Computed values

## Hf4AlP [P4/mcc], yttrium substitutional on hafnium (YHf), 1 of 16 replaced
PBEsol results
substitution energy: 0.76 eV

## Tl3Cu3Ta2S8 [P1]
SCAN+rVV10 results
calculated largest eigenvalue gap in the neighborhood of the Fermi level: 2.086 eV
calculated energy gap between occupied and unoccupied states: 2.086 eV

## PdAuBi4 [P21/c]
HSE06 results
remark: doubtful: it includes the strain energy of another functional's geometry
formation enthalpy: -0.15 eV atom⁻¹

## Ni2CuAl4 [R3m]
vdW-DF2 results
remark: doubtful: it includes the strain energy of another functional's geometry
formation enthalpy: -0.19 eV atom⁻¹